Computed values

Task: estimate the HSE06 ΔSCF on r²SCAN+rVV10 geometries result for an O atom (in a molecule with no bond to the surface; bonded to C and Si; one of 3 alike) of intact adsorbed SiPh(OMe)3 on α-cristobalite SiO2(101) with 2.4 OSiMe3 and 2.4 OH per nm² (coverage 0.61 per nm²) (remark: its lab check passed, but had no case like this; one of several forms of this termination).
Answer: O 1s core-level binding energy (CLBE, from the surface's pre-adsorption vacuum level, aligned to one measured peak) 537.41 eV and O 1s binding energy shift relative to the substrate peak 0.18 eV

Task: estimate the PBEsol ΔSCF on r²SCAN+rVV10 geometries result for an O atom (in CHO2; bonded to C, and to La of the surface; accepting an H bond from O) of the adsorbed product of the step OH* + HCOOH → O2CH* + H2O on (0001) face of hexagonal-phase La2O3 after hydroxylation, with OH at an areal density of 10.0 nm⁻² (at a coverage of 0.83/nm²) (remark: its lab check passed, but had no case like this; one of several forms of this termination; the surface is metastable, as it has a lower form; the product may have lower forms; a little less sure, as it converged slowly).
Answer: O 1s core-level binding energy (CLBE, from the surface's pre-adsorption vacuum level, aligned to one measured peak) 535.94 eV

Q: What does HSE06 ΔSCF on r²SCAN+rVV10 geometries give for a surface O atom (bonded to 2 Zr, and to Al of the adsorbate; 0.1 Å below the adsorbate-free surface's top heavy atom) beside the adsorbed product of the step O-H* + AlEt3 → O-AlEt2* + C2H6 on hydroxylated m-ZrO2(001) slab with 7.5 bridge-bonded OH per nm² of surface (at a coverage of 0.93/nm²) (remark: its lab check passed, but had no case like this; the product may have lower forms)?
A: The O 1s core-level binding energy (CLBE, from the surface's pre-adsorption vacuum level, aligned to one measured peak) is 534.72 eV and the O 1s binding energy shift relative to the substrate peak is -0.33 eV.

Task: estimate the r²SCAN ΔSCF on r²SCAN+rVV10 geometries result for an O atom (in OH; bonded to H, and to 3 Ta of the surface; one of 2 alike) of reacted H2O2 (split into 2 × OH (on Ta)) on clean Ta(110) surface (at a coverage of 0.81/nm²) (remark: other products may be lower).
Answer: binding energy of the O 1s photoemission line (zero at the Fermi level, calibrated using one measured line) 532.82 eV

Q: What does HSE06 ΔSCF on r²SCAN+rVV10 geometries give for a surface O atom (bonded to H and 2 Zn; 0.2 Å above the adsorbate-free surface's top heavy atom) beside intact adsorbed SiMe2(NMe2)2 on hydroxylated wurtzite ZnO(0001) (5.6 bridging OH/nm²) (at a coverage of 0.92/nm²) (remark: its lab check passed, but had no case like this; the slab has an unscreened polarization field; the slab's own field lowers the top's lines by roughly 0.2 eV against the substrate's; a bond of the surface opens)?
A: The O 1s core-level binding energy (CLBE, from the surface's pre-adsorption vacuum level, aligned to one measured peak) is 533.77 eV and the O 1s binding energy shift relative to the substrate peak is 0.65 eV.

Q: What does PBEsol ΔSCF on r²SCAN geometries give for an O atom (bonded to 1 Si at 1.64 Å and 1 Ta at 1.91 Å with an angle of 134°; 2.5 Å from the defect's centre; 2.0 Å into the amorphous SiO2 from the electrode's outer plane) at an O vacancy (3.9 Å into the amorphous SiO2 from the electrode's outer plane) in a stack of TaN(001)–amorphous SiO2–TaN(001) junction with O added at an areal density of 4.0 nm⁻² (remark: atoms' shifts narrowly missed their lab check; one small model of the interface; the oxide's binding energies are probably too high)?
A: The O 1s CEBE (zero at E_F, scale calibrated to one measured line) is 531.20 eV.

Q: What does PBEsol ΔSCF on r²SCAN+rVV10 geometries give for an O atom (in C2H3O2; bonded to C; accepting an H bond from O) of reacted acetic acid (split into C2H3O2 (on Ta) and H (on O)) on amorphous Ta2O5 bearing 4.7 OH groups per square nanometer (at a coverage of 0.79/nm²) (remark: its lab check passed, but had no case like this; one small patch, and a learned potential made the glass; the surface is metastable, as it has a lower form; other products may be lower)?
A: The O 1s core-level binding energy (CLBE, from the surface's pre-adsorption vacuum level, aligned to one measured peak) is 536.32 eV and the O 1s binding energy shift relative to the substrate peak is 0.98 eV.

Q: What does PBEsol ΔSCF on r²SCAN+rVV10 geometries give for an O atom (bonded to N of the surface) of reacted O3 (split into HO2 (with H from the slab, on Hf) and H2NO (with NH2 from the slab, with no bond to the surface)) on aminated m-HfO2(001) with 3.8 bridging NH2/nm² and 3.8 bridging OH/nm² (at a coverage of 0.95/nm²) (remark: its lab check passed, but had no case like this; the surface is metastable, as it has a lower form; other products may be lower; less sure, as electrons probably drifted into a level that the hole pulls down)?
A: The O 1s core-level binding energy (CLBE, from the surface's pre-adsorption vacuum level, aligned to one measured peak) is 537.18 eV and the O 1s binding energy shift relative to the substrate peak is 2.37 eV.

Q: What does r²SCAN ΔSCF on r²SCAN+rVV10 geometries give for a surface O atom (bonded to 2 Ga, and to Si of the adsorbate; 0.6 Å below the adsorbate-free surface's top heavy atom) beside the adsorbed product of the step O-H* + Si2Cl6 → O-Si(SiCl3)Cl2* + HCl (SiCl3 = trichlorosilyl) on β-phase Ga2O3 (010) facet with a hydroxyl layer of 5.8 terminally bound and 5.8 bridge-bonded OH per nm² (at a coverage of 0.73/nm²) (remark: its lab check passed, but had no case like this; the product may have lower forms)?
A: The O 1s core-level binding energy (CLBE, from the surface's pre-adsorption vacuum level, aligned to one measured peak) is 536.25 eV, the O 1s binding energy shift relative to the substrate peak is 0.51 eV, the initial-state part of BE(O 1s) − BE(substrate O 1s) is 0.19 eV and the final-state contribution to the O 1s core-level shift relative to the substrate peak is 0.32 eV.

Q: What does RPBE ΔSCF on r²SCAN+rVV10 geometries give for an O atom (in CO; bonded to C) of the adsorbed product of the step Ru(dmbd)(CO)3 → Ru(dmbd)(CO)2* + CO* (dmbd = 2,3-dimethylbutadiene) on Pt(111) surface with a 1/4 ML (2×2) oxygen overlayer in fcc hollow sites (at a coverage of 0.94/nm²) (remark: its lab check passed, but had no case like this; the program warned about the relaxation's electronic state; the product may have lower forms)?
A: The binding energy of the O 1s photoemission line (zero at the Fermi level, calibrated using one measured line) is 532.74 eV.

Q: What does PBEsol ΔSCF on r²SCAN+rVV10 geometries give for an O atom (bonded to S and Zn of the surface; O-surface S 1.51 Å, O-surface Zn 1.96 Å; one of 2 alike) of reacted O3 (split into 3 × O (on S and Zn)) on bare zinc-blende ZnS(110) (at a coverage of 0.82/nm²) (remark: its lab check passed, but had no case like this; other products may be lower)?
A: The O 1s core-level binding energy (CLBE, from the surface's pre-adsorption vacuum level, aligned to one measured peak) is 536.63 eV.

Task: estimate the RPBE ΔSCF on r²SCAN+rVV10 geometries result for an O atom (bonded to S, and to Si of the surface; one of 2 alike) of intact adsorbed SO2 on clean NiSi(010) surface (indexed in Pnma with b as the shortest axis) (at a coverage of 0.89/nm²) (remark: its lab check passed, but had no case like this; the thin slab distorts; the surface is metastable, as it has a lower form).
Answer: binding energy of the O 1s photoemission line (zero at the Fermi level, calibrated using one measured line) 531.55 eV

Task: estimate the r²SCAN ΔSCF on r²SCAN+rVV10 geometries result for a surface O atom (bonded to Mg, and to C of the adsorbate; 2.2 Å above the adsorbate-free surface's top heavy atom) beside reacted hexafluorobutadiene (split into C4F5 (on Mg and O) and F (on Mg)) on clean MgO(100) slab (at a coverage of 0.71/nm²) (remark: its lab check passed, but had no case like this; other products may be lower).
Answer: O 1s core-level binding energy (CLBE, from the surface's pre-adsorption vacuum level, aligned to one measured peak) 536.21 eV, O 1s binding energy shift relative to the substrate peak 2.34 eV, initial-state part of BE(O 1s) − BE(substrate O 1s) 1.75 eV and final-state contribution to the O 1s core-level shift relative to the substrate peak 0.59 eV

Q: What does HSE06 ΔSCF on r²SCAN+rVV10 geometries give for an O atom (bonded to C; one of 2 alike) of intact adsorbed Mo(CO)6 on clean AlN(10-10) slab (at a coverage of 1.08/nm²) (remark: its lab check passed, but had no case like this; a bond of the surface opens)?
A: The O 1s core-level binding energy (CLBE, from the surface's pre-adsorption vacuum level, aligned to one measured peak) is 537.18 eV.

Q: What does r²SCAN ΔSCF give for an O atom (bonded to 4 Hf at 2.03 to 2.46 Å; 3.2 Å from the defect's centre; 4.5 Å into the amorphous HfO2 from the electrode's outer plane) at Cl on O's site (1.9 Å into the amorphous HfO2 from the electrode's outer plane) in a stack of Ti3AlC(001)/a-HfO2/Ti3AlC(001) stack (remark: atoms' shifts narrowly missed their lab check; one small model of the interface; the stack's own moments are left out; the oxide's binding energies are probably too high)?
A: The O 1s CEBE (zero at E_F, scale calibrated to one measured line) is 531.25 eV.

Task: estimate the HSE06 ΔSCF on r²SCAN+rVV10 geometries result for a surface O atom (bonded to 3 Y, and to Si of the adsorbate; 0.2 Å below the adsorbate-free surface's top heavy atom) beside reacted SiMe3Cl (split into C3H9Si (on O) and Cl (on Y)) on fluorinated bixbyite Y2O3(111), with 3.1 bridging F per nm² (coverage 0.52 per nm²) (remark: its lab check passed, but had no case like this; other products may be lower).
Answer: O 1s core-level binding energy (CLBE, from the surface's pre-adsorption vacuum level, aligned to one measured peak) 535.90 eV and O 1s binding energy shift relative to the substrate peak 1.99 eV

Q: What does HSE06 ΔSCF on r²SCAN+rVV10 geometries give for a surface O atom (bonded to 2 Ti, and to Si of the adsorbate; 1.1 Å below the adsorbate-free surface's top heavy atom) beside intact adsorbed SiF4 on TiO2(001) (anatase, hydroxylated, terminal OH at 4.7 nm⁻²) (at a coverage of 0.78/nm²) (remark: its lab check passed, but had no case like this; the real surface's full reconstruction is left out)?
A: The O 1s core-level binding energy (CLBE, from the surface's pre-adsorption vacuum level, aligned to one measured peak) is 537.00 eV and the O 1s binding energy shift relative to the substrate peak is 1.24 eV.

Q: What does r²SCAN ΔSCF on r²SCAN+rVV10 geometries give for an O atom (bonded to C, and to Si of the surface; accepting an H bond from O) of intact adsorbed butanal on amorphous Si2N2O with surface densities of 1.7 NH2, 3.4 OH and 3.4 NH per nm² (at a coverage of 0.85/nm²) (remark: its lab check passed, but had no case like this; one small patch, and a learned potential made the glass; the surface is metastable, as it has a lower form)?
A: The O 1s core-level binding energy (CLBE, from the surface's pre-adsorption vacuum level, aligned to one measured peak) is 536.93 eV, the O 1s binding energy shift relative to the substrate peak is 0.58 eV, the initial-state part of BE(O 1s) − BE(substrate O 1s) is 0.37 eV and the final-state contribution to the O 1s core-level shift relative to the substrate peak is 0.21 eV.

Task: estimate the HSE06 ΔSCF on r²SCAN+rVV10 geometries result for an O atom (in C4H10AlO; bonded to C and Al; accepting an H bond from O) of the adsorbed product of the step O-AlEt2* + H2O2 → O-AlEt(OEt)* + H2O (earlier: AlEt3 monomer binds at O-H and loses Et as C2H6) on hydroxylated α-Al2O3(0001) slab carrying 15.3 bridging OH groups per square nanometer of surface (at a coverage of 0.73/nm²) (remark: its lab check passed, but had no case like this; the product may have lower forms).
Answer: O 1s core-level binding energy (CLBE, from the surface's pre-adsorption vacuum level, aligned to one measured peak) 535.16 eV and O 1s binding energy shift relative to the substrate peak 1.01 eV

Task: estimate the PBEsol ΔSCF on r²SCAN+rVV10 geometries result for an O atom (in ClMoO2; bonded to Mo; one of 2 alike) of the adsorbed product of the step Ge-H* + MoO2Cl2 → Ge-MoO2Cl* + HCl on fully H-covered Ge(111) (one terminal H per top Ge) (at a coverage of 0.80/nm²) (remark: its lab check passed, but had no case like this; the product may have lower forms; less sure, as electrons probably drifted into a level that the hole pulls down).
Answer: O 1s core-level binding energy (CLBE, from the surface's pre-adsorption vacuum level, aligned to one measured peak) 535.34 eV

Q: What does HSE06 ΔSCF on r²SCAN+rVV10 geometries give for an O atom (bonded to Si of the surface; accepting 2 H bonds from N) of reacted O2 (split into O (on Si) and H2NO (with NH2 from the slab, with no bond to the surface)) on Si3N4(10-10) (β phase, NH2: 4.5 nm⁻², NH: 4.5 nm⁻²) (at a coverage of 0.76/nm²) (remark: its lab check passed, but had no case like this; other products may be lower; less sure, as electrons probably drifted into a level that the hole pulls down)?
A: The O 1s core-level binding energy (CLBE, from the surface's pre-adsorption vacuum level, aligned to one measured peak) is 533.49 eV.

Q: What does r²SCAN ΔSCF on r²SCAN+rVV10 geometries give for a surface O atom (bonded to 2 Sn, and to In of the adsorbate; 0.7 Å below the adsorbate-free surface's top heavy atom) beside the adsorbed product of the step O-InMe2* + H2O → O-InMe(OH)* + CH4 (earlier: InMe3 binds at O-H and loses Me as CH4) on hydroxylated rutile SnO2(110) with terminal OH groups at 4.7 per nm² and bridging OH groups at 4.7 per nm² (at a coverage of 0.78/nm²) (remark: its lab check passed, but had no case like this; the product may have lower forms)?
A: The O 1s core-level binding energy (CLBE, from the surface's pre-adsorption vacuum level, aligned to one measured peak) is 536.13 eV, the O 1s binding energy shift relative to the substrate peak is 0.13 eV, the initial-state part of BE(O 1s) − BE(substrate O 1s) is 0.03 eV and the final-state contribution to the O 1s core-level shift relative to the substrate peak is 0.10 eV.

Task: estimate the LAK ΔSCF on r²SCAN geometries result for an O atom (bonded to 2 Hf at 2.05 to 2.17 Å and 2 W at 2.08 to 2.34 Å; 2.4 Å from the defect's centre; 1.8 Å into the monoclinic HfO2(010) from the electrode's outer plane) at interstitial H (1.3 Å outside the electrode's outer plane) in a stack of monoclinic HfO2(010) between W(110) electrodes with 5.6 more O per nm² (remark: atoms' shifts narrowly missed their lab check; one small model of the interface; the oxide's binding energies are probably too high).
Answer: O 1s CEBE (zero at E_F, scale calibrated to one measured line) 530.98 eV

Task: estimate the LAK ΔSCF on r²SCAN geometries result for an O atom (bonded to 2 Ta at 1.90 to 2.05 Å with an angle of 130°; 1.8 Å from the defect's centre; 3.2 Å into the amorphous Ta2O5 from the electrode's outer plane) at an O vacancy (1.9 Å into the amorphous Ta2O5 from the electrode's outer plane) in a stack of TiN(001)–amorphous Ta2O5–TiN(001) junction with O added at an areal density of 5.2 nm⁻² (remark: atoms' shifts narrowly missed their lab check; one small model of the interface; a lower structure may be missing; the oxide's binding energies are probably too high).
Answer: O 1s CEBE (zero at E_F, scale calibrated to one measured line) 530.20 eV

Task: estimate the PBEsol ΔSCF on r²SCAN+rVV10 geometries result for an O atom (in C4CrO4; bonded to C; one of 3 alike) of reacted Cr(CO)6 (split into C4CrO4 (on Ir), CO2 (with O from the slab, with no bond to the surface) and CO (on Ir)) on Ir(111) surface with a 1/4 ML (2×2) oxygen overlayer in fcc hollow sites (at a coverage of 0.98/nm²) (remark: its lab check passed, but had no case like this; other products may be lower).
Answer: binding energy of the O 1s photoemission line (zero at the Fermi level, calibrated using one measured line) 532.06 eV

Task: estimate the RPBE ΔSCF on r²SCAN+rVV10 geometries result for an O atom (bonded to C and Hf) of intact adsorbed Hf(OEt)4 on bare Mo(110) (coverage 0.65 per nm²) (remark: its lab check passed, but had no case like this).
Answer: binding energy of the O 1s photoemission line (zero at the Fermi level, calibrated using one measured line) 531.36 eV

Q: What does HSE06 ΔSCF on r²SCAN+rVV10 geometries give for an O atom (in CO2; bonded to C, and to Si of the surface) of reacted CO2 (inserted into a surface Si-Si bond) on (2×1)-reconstructed Si(100) surface with each dimer atom capped by one F (at a coverage of 0.85/nm²) (remark: other products may be lower)?
A: The O 1s core-level binding energy (CLBE, from the surface's pre-adsorption vacuum level, aligned to one measured peak) is 538.39 eV.

Task: estimate the r²SCAN ΔSCF on r²SCAN+rVV10 geometries result for a surface O atom (bonded to H and 3 In; 0.9 Å below the adsorbate-free surface's top heavy atom) beside reacted HBr (split into Br (on In) and H (on O)) on hydroxylated bixbyite In2O3(111) surface with 3.4 bridging OH groups per nm² (at a coverage of 0.56/nm²) (remark: its lab check passed, but had no case like this; other products may be lower).
Answer: O 1s core-level binding energy (CLBE, from the surface's pre-adsorption vacuum level, aligned to one measured peak) 536.26 eV, O 1s binding energy shift relative to the substrate peak 2.39 eV, initial-state part of BE(O 1s) − BE(substrate O 1s) 1.51 eV and final-state contribution to the O 1s core-level shift relative to the substrate peak 0.88 eV

Task: estimate the PBEsol ΔSCF on r²SCAN+rVV10 geometries result for an O atom (in C4H10AlO; bonded to C and Al) of reacted AlMe2(OiPr) (split into C4H10AlO (on Cu and O) and CH3 (on O)) on bare Cu2O(111) (coverage 0.81 per nm²) (remark: its lab check passed, but had no case like this; another termination may be more stable; the surface is metastable, as it has a lower form; includes a rearrangement of the slab; other products may be lower).
Answer: O 1s core-level binding energy (CLBE, from the surface's pre-adsorption vacuum level, aligned to one measured peak) 536.21 eV and O 1s binding energy shift relative to the substrate peak 0.20 eV

Task: estimate the HSE06 ΔSCF on r²SCAN+rVV10 geometries result for a surface O atom (bonded to Ga, and to Zr of the adsorbate; 0.3 Å below the adsorbate-free surface's top heavy atom) beside the adsorbed product of the step O-H* + O-Zr(C5H5)(NMe2)2* → (O)2Zr(C5H5)(NMe2)* + HNMe2 (earlier: ZrCp(NMe2)3 binds at O-H and loses NMe2 as HNMe2) on amorphous InGaZnO4 with 6.9 OH per nm² (coverage 0.86 per nm²) (remark: its lab check passed, but had no case like this; one small patch, and a learned potential made the glass; the surface is metastable, as it has a lower form; the product may have lower forms).
Answer: O 1s core-level binding energy (CLBE, from the surface's pre-adsorption vacuum level, aligned to one measured peak) 534.44 eV and O 1s binding energy shift relative to the substrate peak -0.10 eV

Q: What does PBEsol ΔSCF on r²SCAN+rVV10 geometries give for an O atom (in OH; bonded to H, and to As of the surface; donating an H bond to O) of reacted H2O2 (split into OH (on As) and OH (on Ga)) on clean In0.5Ga0.5As(110) slab (at a coverage of 0.69/nm²) (remark: its lab check passed, but had no case like this; the alloy is an ordered stand-in; other products may be lower)?
A: The O 1s core-level binding energy (CLBE, from the surface's pre-adsorption vacuum level, aligned to one measured peak) is 535.61 eV.

Q: What does r²SCAN ΔSCF on r²SCAN+rVV10 geometries give for an O atom (in OH; bonded to H, and to Ga of the surface) of the adsorbed product of the step H2O → OH* + H* (H2O dissociates at a bond to H) on clean GaAs(110) slab (at a coverage of 0.74/nm²) (remark: its lab check passed, but had no case like this; the product may have lower forms)?
A: The O 1s core-level binding energy (CLBE, from the surface's pre-adsorption vacuum level, aligned to one measured peak) is 535.15 eV.